- normal Si–Si bond plus one extra F atom near the interface of SiO2 with strain-relaxed Si0.25Ge0.75(001), 0.7 Å from interface 2 on the Si0.25Ge0.75 side: HSE06 (remark: one site in one model; shallow levels aren't counted; the passivant doesn't stay bonded at the defect; the defect moves or rebonds away from this site) stable charge state at the VBM of Si0.25Ge0.75 1 e, charge state with the lowest formation energy for E_F at the CBM of Si0.25Ge0.75 -1 e